Cl-Si(100) (2×1, singly terminated dimer atoms) relative to a-SiO₂ at a surface OH coverage of 4.1 nm⁻², initial uptake of (1-ethyl-1,4-cyclohexadiene)(ethylbenzene)ruthenium with no inhibitor, precursor partial pressure 10 Pa | transition-state theory on HSE06-D3(BJ)//r²SCAN+rVV10 (no better than guessing on published processes) (remark: r2SCAN+rVV10 missed its lab check on sticking probabilities; first steps on ideal surfaces, not a film's selectivity; one patch of a glass that a learned potential made; the limits are for a further step that takes 1 s or no time; the reference surface relaxed to a lower form; the slab has a lower form; this approach missed its lab check on selectivity; uptake on Cl-terminated Si may be too low; uptake on SiO2 is rough) | lower bound on log10 of the ratio of the uptake rate on Cl-terminated Si to that on SiO₂ at 150 °C: -16.9 | upper bound on log10 of the ratio of the uptake rate on Cl-terminated Si to that on SiO₂ at 350 °C: -3.9